DFT results

clean Mo(100) + 5.1 Cl/nm², recoil ejection of MoCl from the surface, kick along the outward normal to the group MoCl as a whole with ligands that it shared with its neighbours, which has 9 Mo-Mo and 1 Cl-Mo bonds to the surface and whose Mo lies 2.12 Å below the highest atom, 0.79 nm² cell at 0 K / r2SCAN molecular dynamics (remark: not checked against measurements) / estimated residual outward kinetic energy of MoCl after escape, for a recoil energy of 8.187 eV 0.22 eV / estimated residual outward kinetic energy of MoCl after escape, for a recoil energy of 10.84 eV 3.04 eV